When monoclinic Ag2ScAlO4 (P2/c) (2/2 superlattice) is calculated with HSE06, the mean Al–neighbor distance (6 nearest neighbors) is 1.939 Å and the mean Sc–neighbor distance (6 nearest neighbors) is 2.102 Å. When monoclinic Pd4Al3Ga3 (P2/c) (2/2 superlattice) is calculated with r²SCAN, the mean Al–neighbor distance (6 nearest neighbors) is 2.621 Å and the mean Ga–neighbor distance (6 nearest neighbors) is 2.642 Å.